Computed values

Task: estimate the HSE06 result for the (001) face of CaFe2(P2O7)2 [P-1, No. 2] (terminated by half a layer of CaFe over O, from the bulk band edges).
Answer: electron affinity 3.97 eV